Computed values

DFT (r2SCAN) gives AlIrCoV [F-43m, cubic] a number of 3d electrons per vanadium atom in filled states of 3.9, a DOS-weighted average of E − E_F over occupied V 3d states of -2.45 eV, a number of 3d electrons per cobalt atom in filled states of 7.8, a DOS-weighted average of E − E_F over occupied Co 3d states of -2.22 eV, a number of 5d electrons per iridium atom in filled states of 8.0 and a DOS-weighted average of E − E_F over occupied Ir 5d states of -3.82 eV. r2SCAN+rVV10 gives LaSr4Se5 [I4/mmm, tetragonal] a number of 5d electrons per lanthanum atom in filled states of 2.1, a number of 4f electrons per lanthanum atom in filled states of 0.2, a DOS-weighted average of E − E_F over occupied La 4f states of -2.92 eV, a number of 4p electrons per selenium atom in filled states of 5.2 and a DOS-weighted average of E − E_F over occupied Se 4p states of -3.93 eV. DFT (r2SCAN) gives YPd4AuAl2 [I4/mmm] a number of 3p electrons per aluminum atom in filled states of 2.2 and a DOS-weighted average of E − E_F over occupied Al 3p states of -4.21 eV. r2SCAN+rVV10 gives C8H4Cl2N2 [C2/c, monoclinic] a number of 2p electrons per carbon atom in filled states of 2.7, a DOS-weighted average of E − E_VBM over occupied C 2p states of -4.82 eV, a number of 1s electrons per hydrogen atom in filled states of 0.7, a DOS-weighted average of E − E_VBM over occupied H 1s states of -5.24 eV, a number of 2p electrons per nitrogen atom in filled states of 3.5 and a DOS-weighted average of E − E_VBM over occupied N 2p states of -3.85 eV.